Cd₂Zn₂CaBa (space group P3̄m1); PET-OMat-S (machine-learned potential); G_VRH: 11.80 GPa; isotropic Young's modulus in the Voigt–Reuss–Hill (VRH) scheme: 31.46 GPa; elastic tensor component C11: 59.41 GPa; elastic tensor component C12: 29.36 GPa; elastic tensor component C13: 20.52 GPa; elastic tensor component C33: 35.99 GPa
Ir₂MoTa (space group I4̄m2); MACE-MPA-0 (machine-learned potential); G_VRH: 103.8 GPa; isotropic Young's modulus in the Voigt–Reuss–Hill (VRH) scheme: 277.0 GPa; elastic tensor component C11: 372.8 GPa; elastic tensor component C12: 248.5 GPa; elastic tensor component C13: 217.8 GPa; elastic tensor component C33: 396.0 GPa
AlGa₄Sb₃As₂ (space group Imm2); MACE-MPA-0 (machine-learned potential); G_VRH: 26.54 GPa; isotropic Young's modulus in the Voigt–Reuss–Hill (VRH) scheme: 68.07 GPa; Poisson's ratio (Hill): 0.282; estimated Vickers hardness (empirical correlation): 4.008 GPa; longitudinal wave speed cL in a polycrystal: 4.188 km/s; polycrystalline shear wave velocity: 2.307 km/s
NbNaK₂Se₄ (space group I4̄2m); SevenNet-0 (machine-learned potential); G_VRH: 2.78 GPa; isotropic Young's modulus in the Voigt–Reuss–Hill (VRH) scheme: 7.78 GPa; elastic tensor component C11: 25.75 GPa; elastic tensor component C12: 5.06 GPa; elastic tensor component C13: 5.81 GPa; elastic tensor component C33: 29.17 GPa
Sn₄GaZnMn₆ (space group P6/mmm); MACE-MPA-0 (machine-learned potential); G_VRH: 43.85 GPa; isotropic Young's modulus in the Voigt–Reuss–Hill (VRH) scheme: 108.4 GPa; elastic tensor component C11: 113.4 GPa; elastic tensor component C12: 47.46 GPa; elastic tensor component C13: 32.20 GPa; elastic tensor component C33: 168.4 GPa
GaInV₄ (space group C2/m); PET-OMat-S (machine-learned potential); G_VRH: 75.24 GPa; isotropic Young's modulus in the Voigt–Reuss–Hill (VRH) scheme: 190.9 GPa; Poisson's ratio (Hill): 0.269; longitudinal wave speed cL in a polycrystal: 5.792 km/s; polycrystalline shear wave velocity: 3.258 km/s; Debye temperature from elastic constants: 436.1 K
OsNbAs (space group F4̄3m); DFT-PBEsol; G_VRH: 73.70 GPa; isotropic Young's modulus in the Voigt–Reuss–Hill (VRH) scheme: 198.4 GPa; elastic tensor component C11: 293.8 GPa; elastic tensor component C12: 175.6 GPa; elastic tensor component C44: 85.45 GPa
VAsO₅ (space group P4/nmm); PET-OMat-S+D3(BJ) (machine-learned potential); G_VRH: 34.66 GPa; isotropic Young's modulus in the Voigt–Reuss–Hill (VRH) scheme: 87.14 GPa; elastic tensor component C11: 213.3 GPa; elastic tensor component C12: 71.81 GPa; elastic tensor component C13: 29.86 GPa; elastic tensor component C33: 39.40 GPa
WHfS₂Te₂ (space group P6̄m2); rVV10; G_VRH: 22.86 GPa; isotropic Young's modulus in the Voigt–Reuss–Hill (VRH) scheme: 58.35 GPa; elastic tensor component C11: 130.2 GPa; elastic tensor component C12: 40.81 GPa; elastic tensor component C13: 14.53 GPa; elastic tensor component C33: 47.83 GPa
SnIn₂ZnN₄ (space group I4̄2m); DFT (LDA); G_VRH: 56.73 GPa; isotropic Young's modulus in the Voigt–Reuss–Hill (VRH) scheme: 150.4 GPa; elastic tensor component C11: 181.3 GPa; elastic tensor component C12: 123.3 GPa; elastic tensor component C13: 124.3 GPa; elastic tensor component C33: 190.6 GPa
AlGaP₂ (space group P2₁/m); DFT-PBEsol; G_VRH: 47.06 GPa; isotropic Young's modulus in the Voigt–Reuss–Hill (VRH) scheme: 117.6 GPa; Poisson's ratio (Hill): 0.249; estimated Vickers hardness (empirical correlation): 7.107 GPa; longitudinal wave speed cL in a polycrystal: 6.629 km/s
InO (space group I4/mmm); DFT-PBEsol; G_VRH: 24.03 GPa; isotropic Young's modulus in the Voigt–Reuss–Hill (VRH) scheme: 66.33 GPa; elastic tensor component C11: 111.5 GPa; elastic tensor component C12: 104.4 GPa; elastic tensor component C13: 56.87 GPa
Ga₄In₃As₇ (space group R3m); PET-OMat-S+D3(BJ) (machine-learned potential); G_VRH: 29.12 GPa; isotropic Young's modulus in the Voigt–Reuss–Hill (VRH) scheme: 75.11 GPa; elastic tensor component C11: 102.7 GPa; elastic tensor component C12: 39.52 GPa; elastic tensor component C13: 33.13 GPa; elastic tensor component C33: 118.7 GPa
InAu2AsS4 (space group P1); DFT-PBEsol; G_VRH: 8.35 GPa; isotropic Young's modulus in the Voigt–Reuss–Hill (VRH) scheme: 21.53 GPa; Poisson's ratio (Hill): 0.289; longitudinal wave speed cL in a polycrystal: 2.131 km/s; polycrystalline shear wave velocity: 1.160 km/s; Debye temperature from elastic constants: 133.9 K
LiBaBi (space group P63/mmc); PET-MAD-S 1.6 (machine-learned potential); G_VRH: 20.55 GPa; isotropic Young's modulus in the Voigt–Reuss–Hill (VRH) scheme: 48.45 GPa; elastic tensor component C11: 56.20 GPa; elastic tensor component C12: 8.13 GPa; elastic tensor component C13: 15.25 GPa; elastic tensor component C33: 38.20 GPa
CaBaLi₂Sb₂ (space group P3̄m1); PET-OMat-S (machine-learned potential); G_VRH: 25.79 GPa; isotropic Young's modulus in the Voigt–Reuss–Hill (VRH) scheme: 61.29 GPa; elastic tensor component C11: 71.98 GPa; elastic tensor component C12: 14.39 GPa; elastic tensor component C13: 16.20 GPa; elastic tensor component C33: 58.41 GPa
SnSi₅ (space group I4̄m2); PET-OMAD-S (machine-learned potential); G_VRH: 37.94 GPa; isotropic Young's modulus in the Voigt–Reuss–Hill (VRH) scheme: 97.66 GPa; elastic tensor component C11: 136.4 GPa; elastic tensor component C12: 38.04 GPa; elastic tensor component C13: 56.98 GPa; elastic tensor component C33: 111.2 GPa
In₃AuPd₂ (space group P3̄m1); SevenNet-0 (machine-learned potential); G_VRH: 6.62 GPa; isotropic Young's modulus in the Voigt–Reuss–Hill (VRH) scheme: 19.45 GPa; elastic tensor component C11: 122.9 GPa; elastic tensor component C12: 100.2 GPa; elastic tensor component C13: 96.21 GPa; elastic tensor component C33: 115.1 GPa
PbMgP₂O₈ (space group C2/m); PET-OMAD-S (machine-learned potential); G_VRH: 49.33 GPa; isotropic Young's modulus in the Voigt–Reuss–Hill (VRH) scheme: 120.5 GPa; Poisson's ratio (Hill): 0.221; longitudinal wave speed cL in a polycrystal: 5.344 km/s; polycrystalline shear wave velocity: 3.199 km/s; Debye temperature from elastic constants: 459.1 K
CdPb₂S₂Se (space group P3̄m1); PET-OMAD-S (machine-learned potential); G_VRH: 22.86 GPa; isotropic Young's modulus in the Voigt–Reuss–Hill (VRH) scheme: 60.77 GPa; elastic tensor component C11: 82.97 GPa; elastic tensor component C12: 45.97 GPa; elastic tensor component C13: 47.29 GPa; elastic tensor component C33: 87.03 GPa
Al₆WMoTi₄ (space group C2/m); EAM (force field); G_VRH: 17.54 GPa; isotropic Young's modulus in the Voigt–Reuss–Hill (VRH) scheme: 48.88 GPa; maximum zone-centre phonon frequency ω_max of the modelled cell: 291.3 cm-1; Poisson's ratio (Hill): 0.393; longitudinal wave speed cL in a polycrystal: 4.455 km/s; polycrystalline shear wave velocity: 1.867 km/s
KBaSb (space group F-43m); PET-OMat-S+D3(BJ) (machine-learned potential); G_VRH: 6.73 GPa; isotropic Young's modulus in the Voigt–Reuss–Hill (VRH) scheme: 17.95 GPa; elastic tensor component C11: 29.57 GPa; elastic tensor component C12: 12.20 GPa; elastic tensor component C44: 5.67 GPa; Poisson's ratio (Hill): 0.334
ZrCs₂Cl₄Br₂ (space group C2/m); PET-OMAD-S (machine-learned potential); G_VRH: 5.76 GPa; isotropic Young's modulus in the Voigt–Reuss–Hill (VRH) scheme: 14.89 GPa; Poisson's ratio (Hill): 0.293; longitudinal wave speed cL in a polycrystal: 2.266 km/s; polycrystalline shear wave velocity: 1.226 km/s; Debye temperature from elastic constants: 128.7 K
InNiSn (space group F-43m); PET-OMat-S (machine-learned potential); G_VRH: 34.61 GPa; isotropic Young's modulus in the Voigt–Reuss–Hill (VRH) scheme: 90.48 GPa; elastic tensor component C11: 131.2 GPa; elastic tensor component C12: 51.66 GPa; elastic tensor component C44: 31.55 GPa; Poisson's ratio (Hill): 0.307